{"formula": "Cu2SrZn", "sg": "R3m", "xc": "r2SCAN meta-GGA", "Re(ε) at 633 nm": -10, "absorptive part ε_2 of the complex permittivity for 633 nm light": 5.5}
{"formula": "ScGe", "sg": "Cmcm", "xc": "r2SCAN meta-GGA", "Re(ε) at 633 nm": 5.9, "absorptive part ε_2 of the complex permittivity for 633 nm light": 13}
{"formula": "AlFe3Nb2", "sg": "P63/mmc", "xc": "r2SCAN meta-GGA", "Re(ε) at 633 nm": -1.7, "absorptive part ε_2 of the complex permittivity for 633 nm light": 26}
{"formula": "Au2In9Sr3", "sg": "Immm", "xc": "r2SCAN meta-GGA", "Re(ε) at 633 nm": -9.0, "absorptive part ε_2 of the complex permittivity for 633 nm light": 25}
{"formula": "B3Ni10Ti", "sg": "Fm-3m", "xc": "r2SCAN meta-GGA", "Re(ε) at 633 nm": -6.6, "absorptive part ε_2 of the complex permittivity for 633 nm light": 28}
{"formula": "Ga2LaNi2", "sg": "Fddd", "xc": "r2SCAN meta-GGA", "Re(ε) at 633 nm": -2.7, "absorptive part ε_2 of the complex permittivity for 633 nm light": 14}
{"formula": "Al4CoSi2Y2", "sg": "I4/mmm", "xc": "r2SCAN meta-GGA", "Re(ε) at 633 nm": 7.6, "absorptive part ε_2 of the complex permittivity for 633 nm light": 18}
{"formula": "HfScZn6", "sg": "Amm2", "xc": "r2SCAN meta-GGA", "Re(ε) at 633 nm": -5.2, "absorptive part ε_2 of the complex permittivity for 633 nm light": 18}
{"formula": "MgMnNiRh", "sg": "F-43m", "xc": "r2SCAN meta-GGA", "Re(ε) at 633 nm": -4.5, "absorptive part ε_2 of the complex permittivity for 633 nm light": 18}
{"formula": "CuRhV6", "sg": "Pm-3", "xc": "r2SCAN meta-GGA", "Re(ε) at 633 nm": -11, "absorptive part ε_2 of the complex permittivity for 633 nm light": 36}
{"formula": "Au3Cu3Ga2", "sg": "R32", "xc": "r2SCAN meta-GGA", "Re(ε) at 633 nm": -18, "absorptive part ε_2 of the complex permittivity for 633 nm light": 30}
{"formula": "Ni2Pt3Sr", "sg": "P6/mmm", "xc": "r2SCAN meta-GGA", "Re(ε) at 633 nm": -11, "absorptive part ε_2 of the complex permittivity for 633 nm light": 26}